[r2SCAN] Hf2TiNi4Sb4 [I-42m]: C11 = 222 GPa, C12 = 74.3 GPa, C13 = 71.8 GPa, C33 = 224 GPa, C44 = 66.8 GPa, C66 = 72.7 GPa